First-principles data

| Compound | Space group | Case | Theory | Result | experiment |
|---|---|---|---|---|---|
| Hf3ZrO8 | P-4m2 | -3% biaxial strain in the (001) plane, other dimensions held | HSE06@PBE | computed direct band gap 6.495 eV | - |
| B4P3As | P3m1 | - | WC | computed direct band gap 2.509 eV | - |
| CBr4 | I-42m | under 3 GPa | rVV10 | computed direct band gap 2.265 eV | - |
| ScAgSe2 | P-3m1 | +1.5% (10-10) biaxial strain | WC | computed direct band gap 1.208 eV | - |
| AlBiO3 | C2/m | on the lattice of ScBiO3 | DD-RSH-CAM | computed direct band gap 5.646 eV | - |
| Ca2Ag2Bi2Se3S3 | Pm | - | HSE | computed direct band gap 1.937 eV | - |
| VNbO5 | P4/nmm | under uniaxial strain of +1.5% in the [100] direction | r2SCAN+rVV10 | computed direct band gap 1.554 eV | - |
| Mg8TiSi3S16 | Pm | - | GW (G₀W₀@r2SCAN) | computed direct band gap 4.197 eV | - |
| C2HI5 | Pnma | under 1.5 GPa | LDA | computed direct band gap 1.062 eV | - |
| Cu2AlGaSSe3 | P1 | - | evGW0@r2SCAN | computed direct band gap 1.569 eV | - |
| ZnSe | P63mc | same cell size and shape as ZnS | r2SCAN+D3(BJ)-ATM | computed direct band gap 2.468 eV | unstrained ZnSe (cubic, F-43m): band gap 2.67 eV (300 K) |
| BaSrAl4S8 | C222 | +1% (100) biaxial strain | HSE | computed direct band gap 4.918 eV; energy difference ΔE with respect to the unstrained lattice 0.945 meV/atom; average in-plane stress (tensile positive) 0.663 GPa | - |